GaBN2 (space group P3m1, No. 156) was studied in DFT-PBEsol, where its cell volume per atom equals 8.6 A^3/atom.
Within rSCAN, MoPAs (space group Cm, No. 8) (+0.8% uniaxial strain parallel to [100]) is found to have a near-Fermi-level density of states (DOS, window half-width ≈ 0.2 eV) of 0.272 states/eV per atom.
Within DFT-PBE, inverse perovskite AlSc3N is found to have a ν (Hill average) of 0.188, an aggregate compressional wave velocity VP of 8.136 km s⁻¹, a transverse elastic wave velocity in the polycrystal of 5.043 km s⁻¹ and a Debye temperature from elastic wave velocities of 640.5 K.
Pb3Ge2Si (space group P3m1) was studied in AM05, where its near-Fermi-level density of states (DOS, window half-width ≈ 0.2 eV) equals 0.155 states/eV per atom.
Within PBE0, ordered LiCl0.5I0.5 (space group P3m1, No. 156) is found to have a computed smallest direct gap of 5.569 eV.
Within DFT-PBE, NiCo2Ir (space group P3m1, No. 156) (+1% uniaxial strain parallel to [1-100]) is found to have a magnetic moment per atom of 1.07 Bohr magnetons per atom.
Within revPBE, ordered Ta0.25Nb0.75N (space group R-3m, No. 166) is found to have a near-Fermi-level density of states (DOS, window half-width ≈ 0.2 eV) of 0.442 states/eV per atom.
ordered Sn0.25Ge0.75 (space group P3m1, No. 156) ((11-20) in-plane biaxial strain of +1.5%, no out-of-plane cell relaxation) was studied in DFT-r2SCAN, where its mean nearest-neighbor separation equals 2.540 Å, its minimum first-shell distance around Ge equals 2.501 Å and its longest Ge bond length in the first coordination shell equals 2.697 Å.
Within HSE06@PBE, Ge4SSe2Te (space group Pm) is found to have a computed smallest direct gap of 1.210 eV.
Within rSCAN, B1 zirconium monocarbide (+2.4% equibiaxial strain in (110)) is found to have a near-Fermi-level density of states (DOS, window half-width ≈ 0.2 eV) of 0.136 states/eV per atom.
Within DFT-PBE, CuNaClI (space group R3m, No. 160) (at p = 2 GPa) is found to have a mass density of 4.054 g/cc, a mean nearest-neighbor separation of 2.493 Å and an average of the 6 shortest interatomic distances from the Cu site of 2.796 Å.
Sn3La5 (space group P63/mcm, No. 193) was studied in DFT-r2SCAN, where its formation enthalpy equals -0.83 eV/atom.
NbBiBa2O6 (space group P4/mmm, No. 123) (at p = 2 GPa) was studied in PET-OMAD-S (machine-learned potential), where its cell volume per atom equals 15.3 A^3/atom.
ordered W0.5Mo0.5 (space group Cmmm, No. 65) (-1.2% equibiaxial strain in (001)) was studied in MACE-MPA-0 (machine-learned potential), where its cell volume per atom equals 15.7 A^3/atom.
Cd7S5Se2 (space group I-4m2, No. 119) was studied in PET-OMAD-S (machine-learned potential), where its elastic stiffness c44 equals 22.75 GPa, its ν (Hill average) equals 0.375, its aggregate compressional wave velocity VP equals 3.913 km s⁻¹, its transverse elastic wave velocity in the polycrystal equals 1.750 km s⁻¹ and its Debye temperature from elastic wave velocities equals 199.3 K.
Within PW91, TiIrO4 (space group Cmmm) is found to have a formation enthalpy of -1.98 eV/atom.
Hf2Zr2SrBa3O12 (space group I4mm, No. 107) was studied in DFT-PBEsol, where its cell volume per atom equals 14.4 A^3/atom.
Within DFT-PBE, Zn4Pd3Ag (space group R-3m, No. 166) (at p = 6 GPa) is found to have a near-Fermi-level density of states (DOS, window half-width ≈ 0.2 eV) of 0.359 states/eV per atom.
Within PBE0, TiSiO4 (titanium orthosilicate) (space group Cmmm, No. 65) (+0.5% equibiaxial strain in (010)) is found to have a computed smallest direct gap of 3.421 eV.
Zn2SnSiO6 (space group R3) (+3% biaxial strain in the (11-20) plane) was studied in DFT-PBEsol, where its electron effective mass equals 0.23 m0.
SbP4TaO10 (space group Pc, No. 7) ((010) in-plane biaxial strain of -1.5%, no out-of-plane cell relaxation) was studied in DFT-PBE, where its electron effective mass equals 1.92 m0.
Mg6O4SeS (space group P-3m1) was studied in DFT-PBEsol, where its cell volume per atom equals 12.3 A^3/atom.
K3S2O (space group P3, No. 143) (-0.8% equibiaxial strain in (0001)) was studied in DFT-PBE, where its strain perpendicular to the (0001) plane equals 0.613 %.
An atomically thin sheet of MoSeTe (isotropic in-plane strain of +4.8%) was studied in Stillinger-Weber (force field), where its lowest zone-center optical phonon frequency (negative if imaginary) equals 136.3 1/cm.
Within GFN1-xTB (tight binding), zinc-blende carborundum (-2.4% uniaxial strain parallel to [001]) is found to have an electron effective mass of 0.44 m0. Experimentally, unstrained SiC (zincblende, F-43m) has an electron mass of 0.31 m_e.
Within DFT-PBE, Al2Ga4P3As3 (space group Cm, No. 8) (+3% axial strain along [010] at fixed cross-section) is found to have a mean nearest-neighbor separation of 2.430 Å, a minimum first-shell distance around Ga of 2.404 Å and a longest Ga bond length in the first coordination shell of 2.507 Å.
Ge2Sn2S3Se (space group Pm, No. 6) was studied in DFT-PBEsol, where its minimum first-shell distance around S equals 2.498 Å and its longest S bond length in the first coordination shell equals 3.112 Å.
Within rSCAN, VNb2CN2 (space group C2) is found to have a near-Fermi-level density of states (DOS, window half-width ≈ 0.2 eV) of 0.507 states/eV per atom.
Sn2SrPbSe6 (space group Imm2, No. 44) was studied in DFT-r2SCAN, where its formation enthalpy equals -0.69 eV/atom.
Ge2Y2Te5 (space group P-3m1, No. 164) (-1.5% uniaxial strain parallel to [1-100]) was studied in rev-vdW-DF2, where its mean lateral strain ε_lat equals 0.366 %.
Within DFT-PBE, AlInAu (space group F-43m, No. 216) is found to have a cell volume per atom of 21.5 A^3/atom.
Within DFT-r2SCAN, AlSc2N3 (space group Immm, No. 71) is found to have a computed energy band gap of 0.92 eV.